First-principles data

Sn7SiGe8 (Cm), neutral Ge vacancy (site 5 of 8), 48-atom cell
functional: DFT (LDA)
remark: doubtful: a label or description may not fit the structure that was computed
density of states within about 0.4 eV of the Fermi energy: 0.196 states/eV per atom

Zn4NiPtSc2 (Amm2)
functional: mBEEF
remark: doubtful: it includes the strain energy of another functional's geometry
ΔEf: -0.58 eV atom⁻¹

UGeTe (I4/mmm)
functional: DFT-PBEsol
calculated electronic band gap: 0.00 eV

Zn2Au10Sr (P-1), neutral Zn_i center, 26-atom cell
functional: BEEF-vdW
density of states within about 0.4 eV of the Fermi energy: 0.288 states/eV per atom

MoW2TaS8 (Cm), neutral V_S center (site 4 of 8), 24-atom cell, from the pure elements
functional: r²SCAN+D3(BJ)
defect formation energy: 3.45 eV

Ga6Ir2ZrHf3 (R3m)
functional: DFT-PBEsol
density of states within about 0.4 eV of the Fermi energy: 0.620 states/eV per atom
energy of mixing ΔE_mix (reference states: Hf2IrGa3 and Zr2IrGa3, both in space group R-3m): 0.289 meV per atom

Pd7Al (Fm-3m), neutral Pd vacancy (next to 2 Al and 10 Pd), 32-atom cell
functional: mBEEF
density of states within about 0.4 eV of the Fermi energy: 1.054 states/eV per atom

Hf2B3 (Cmcm), (100)-oriented surface, 3.4 Å film
functional: PET-MAD-S 1.6 (machine-learned potential)
surface energy γ: 3.62 J m-2